{"compound": "Ba₃SrHf₂S₈", "space_group": "C2", "method": "PBEsol", "ε(0)": 10.2}